At the PBE level, wurtzite ZnO [P63mc] (+3% biaxial strain in the (11-20) plane, other dimensions held) shows a mean distance to the nearest neighbour of 2.040 Å, a shortest distance from Zn to its first shell of neighbours of 2.040 Å and a longest distance from Zn to its first shell of neighbours of 2.056 Å.

According to PBEsol, trigonal PbSiGe2 [P3m1] (+2.4% shear strain between [11-20] and [1-100]) has a mean distance to the nearest neighbour of 2.489 Å, a shortest distance from Ge to its first shell of neighbours of 2.413 Å and a longest distance from Ge to its first shell of neighbours of 2.724 Å.

At the PBEsol level, FeB-type titanium monosilicide [Pnma] (+1.6% biaxial strain in the (010) plane, other dimensions held) shows a mean distance to the nearest neighbour of 2.493 Å, a shortest distance from Si to its first shell of neighbours of 2.407 Å and a longest distance from Si to its first shell of neighbours of 2.785 Å.

At the PBE level, trigonal lithium aluminum disulfide (LiAlS2) [P3m1] (on the lattice of LiGaS2) shows a mean distance to the nearest neighbour of 2.276 Å and a mean distance from the Al site to its first shell of neighbours of 2.322 Å.

According to PBEsol, tetragonal HfZr2GeO8 [I-4] (+1% biaxial strain in the (001) plane, other dimensions held) has a mean distance to the nearest neighbour of 1.954 Å, a shortest distance from Zr to its first shell of neighbours of 2.052 Å and a longest distance from Zr to its first shell of neighbours of 2.243 Å.

At the PBEsol level, rhombohedral Mg2BVO6 [R3] (-4.5% uniaxial strain along [11-20], other dimensions held) shows a mean distance to the nearest neighbour of 1.628 Å, a shortest distance from V to its first shell of neighbours of 1.689 Å and a longest distance from V to its first shell of neighbours of 1.694 Å.

At the PBE level, tetragonal Sc2MnS4Cl2 [I4/mmm] (+2.25% shear strain between [110] and [001]) shows a mean distance to the nearest neighbour of 2.404 Å, a shortest distance from S to its first shell of neighbours of 2.293 Å and a longest distance from S to its first shell of neighbours of 2.561 Å.

At the PBEsol level, DyPt2Si2 [P4/nmm] (on the lattice of LaPt2Si2) shows a mean distance to the nearest neighbour of 2.599 Å and a mean distance from the Dy site to its 18 nearest neighbours of 3.303 Å.